{"compound": "Y4CoPt3", "space_group": "Pmm2", "method": "r²SCAN", "saturation magnetization [T]": 0.082, "Fermi-level spin polarization [%]": -4}
{"compound": "PdS6I2", "space_group": "P-1", "method": "r²SCAN+rVV10", "electron DOS effective mass [mₑ]": 1.8, "NC (300 K) [cm⁻³]": 6e+19, "energy offset of the second conduction band from the first [eV]": 1.20, "hole effective mass [mₑ]": 1.3, "hole density-of-states effective mass [mₑ]": 3.8, "NV (300 K) [cm⁻³]": 1.8e+20}
{"compound": "trigonal Ba3Mn2MoO9", "space_group": "P-3m1, trigonal", "method": "r²SCAN+U", "saturation magnetization [T]": 0.47, "Fermi-level spin polarization [%]": 100}
{"compound": "monoclinic ordered SiTe1.5S0.5", "space_group": "Cm, monoclinic", "method": "GW (G0W0@r²SCAN)", "theoretical energy band gap [eV]": 1.93}